HSE predicts that Sn substituting for In (12-fold site) in YbCoIn5 in P4/mmm (1 in 20) (remark: doubtful) has a density of states within about 0.4 eV of the Fermi level of 0.334 states/eV per atom.
GGA-PBEsol predicts that a neutral Ag-on-Mg antisite in MgY2Ag5 in I4/mmm, tetragonal (32-atom supercell) has a density of states within about 0.4 eV of the Fermi level of 0.538 states/eV per atom.
LDA predicts that TaNbN2 in P-3m1 has a density of states within about 0.4 eV of the Fermi level of 0.295 states/eV per atom.
GGA-PBEsol gives a Sn substitutional on vanadium in V2W3N5 in P-6m2, hexagonal (on 1 of 8 sublattice sites) (remark: doubtful: the cells may differ in a second way, such as a distortion that only some of them made, so their differences needn't come from the stated change) a density of states within about 0.4 eV of the Fermi level of 0.410 states/eV per atom.
GGA-PBEsol gives CaZn2Sb2 in Amm2, orthorhombic a density of states within about 0.4 eV of the Fermi level of 0.141 states/eV per atom.
r²SCAN predicts that a neutral Zr-on-Pd antisite (site 2 of 2) in ZrPd3 in I4/mmm, tetragonal (32-atom supercell) has a density of states within about 0.4 eV of the Fermi level of 0.419 states/eV per atom.
GGA-PBEsol gives a Pb substitutional on Ge in MnGaGe in P4/nmm, tetragonal (with 12.5% lead) a density of states within about 0.4 eV of the Fermi level of 0.574 states/eV per atom, a spin polarisation near the Fermi level of -36.73 %, a net spin moment of the cell of 13.32 μB and a largest spin moment on one atom of 1.898 μB.
GGA-PBEsol gives Ru3Cu2Al5 in P2/m, monoclinic a density of states within about 0.4 eV of the Fermi level of 0.291 states/eV per atom.